## wurtzite gallium nitride [No. 186], V_Ga-H_i pair, charge +1, spin 3/2, about Cs symmetry, nucleus: Ga with 4 N at 1.93 to 1.95 Å, 1.94 Å from the atom with the most spin
r2SCAN on HSE06 geometries results
remark: a state with opposed spins is lower; the ground state is unsure; the isotropic part lacks core polarization; in a test radical the isotropic part was over 25% off the all-electron value
A_iso(⁶⁹Ga): -34.4 MHz
b(⁶⁹Ga) (axial hf term, A∥ = a + 2b): -0.15 MHz